{"compound": "a-Al2O3 (7.2 OH/nm²)", "system": "C atom (bonded to N and 3 C; C-N 1.46 Å, C-C 1.53 to 1.54 Å) of intact adsorbed Mo(NtBu)2(NMe2)2, surface coverage 0.45 nm⁻²", "method": "r2SCAN on r2SCAN+rVV10 geometries", "remark": "one small patch, and a learned potential made the glass; the surface is metastable, as it has a lower form; at best metastable, as a reacted form is lower; a bond of the surface opens", "ground-state Bader charge of C [e]": 0.41, "QTAIM charge of C in the presence of the core hole, including the hole's charge [e]": -0.69, "change in adsorbate Bader electron population from the ground state to the core-hole state (overestimates electron transfer)": 0.07}